First-principles data

Within RPBE, In at the Σ13 symmetric tilt grain boundary of hcp Ru with boundary plane (31-40) and tilt axis [0001] (one solute atom per 0.83 nm²) (remark: the same calculation in r2SCAN missed its lab check) is found to have a minimum segregation energy over all sites, relative to a substitutional site in bulk Ru (negative if bound) of -1.35 eV.